- hexagonal BeGeHf2Te (space group No. 187): r2SCAN+rVV10 E_form -0.68 eV/atom
- cubic SnSr3Te4 (space group No. 221): r2SCAN+rVV10 E_form -1.58 eV/atom
- orthorhombic B12Ge3Sn (space group No. 44): r²SCAN E_form 0.03 eV/atom
- hexagonal CaGa4Sr (space group No. 191): r²SCAN E_form -0.59 eV/atom